Calculations on Ba2Sc2Si2O (I4/mmm) with SevenNet-l3i5 (machine-learned potential) yield a ΔH_f of -1.23 eV per atom.
Calculations on Ag1 Cu1 Ge1 S4 Zn1 (I-4) with r2SCAN meta-GGA yield a ΔH_f of -0.52 eV per atom.
Calculations on C1 Ge1 Si2 (P3m1) with r2SCAN+SOC yield a ΔH_f of 0.33 eV per atom.
Calculations on Cr1 Mn1 Nb2 (Fm-3m) with MACE-MPA-0 (machine-learned potential) yield a ΔH_f of -0.06 eV per atom.
With DFT-LDA, we obtain for Pt3MoSe2Te6 (P3m1) a ΔH_f of -0.12 eV per atom.
With r2SCAN meta-GGA, we obtain for Ni2 P2 Ti1 (I4/mmm) a ΔH_f of -0.74 eV per atom.
With GGA-PBEsol, we obtain for N3 Nb2 Ta1 (P6_3mc) a ΔH_f of -0.88 eV per atom.
With GGA-PBEsol, we obtain for Mg2 O8 P2 Sr1 (R-3) a ΔH_f of -2.76 eV per atom.
With DFT-LDA, we obtain for Ag1 Sb1 Se1 (Pmn2_1) a ΔH_f of -0.03 eV per atom.
Calculations on In1 S1 Sc1 Se1 (R3m) with MACE-MPA-0 (machine-learned potential) yield a ΔH_f of -1.24 eV per atom.
With HSE06 hybrid DFT, we obtain for Mg2PdSi2 (P4/mbm) a ΔH_f of -0.41 eV per atom.
Calculations on Cl6 Mg1 Sr1 Tl2 (R-3) with DFT-LDA yield a ΔH_f of -1.83 eV per atom.
With GGA-PBEsol, we obtain for Ag1 Al2 Ru2 Ti1 (Cmmm) a ΔH_f of -0.48 eV per atom.
Calculations on Ru1 Si1 Ti1 (P-62m) with DFT-LDA (remark: doubtful: it includes the strain energy of another functional's geometry) yield a ΔH_f of -0.85 eV per atom.
Calculations on Ga2 S1 Si1 (I-42d) with GGA-PBEsol yield a ΔH_f of -0.26 eV per atom.
Calculations on Ba1 O8 S2 Sr1 (R-3) with MS-PBEl yield a ΔH_f of -2.20 eV per atom.
Calculations on Rh1 W4 (R-3m) with vdW-DF-C09 (remark: doubtful: it includes the strain energy of another functional's geometry) yield a ΔH_f of 0.17 eV per atom.
Calculations on As2 C1 N1 V4 (P-3m1) with DFT-LDA yield a ΔH_f of -0.83 eV per atom.
Calculations on Al2 Si1 Zr1 (I4/mmm) with HSE06 hybrid DFT yield a ΔH_f of -0.51 eV per atom.
Calculations on Al2 Au3 (I4/mmm) with r2SCAN-L (remark: doubtful: it includes the strain energy of another functional's geometry) yield a ΔH_f of -0.22 eV per atom.
With r2SCAN+D3(BJ)-ATM, we obtain for Cd2 Mg1 Te6 Zn3 (P3m1) (remark: doubtful: it includes the strain energy of another functional's geometry) a ΔH_f of -0.60 eV per atom.
Calculations on Ba1 Pb3 Se6 Sr2 (C2/m) with DFT-LDA (remark: doubtful: it includes the strain energy of another functional's geometry) yield a ΔH_f of -1.27 eV per atom.
With GGA-PBEsol, we obtain for MgCuGaSe3 (Cm) a ΔH_f of -0.68 eV per atom.
With SevenNet-0 (machine-learned potential), we obtain for Ca1 Ga3 La2 (P4/mmm) a ΔH_f of -0.53 eV per atom.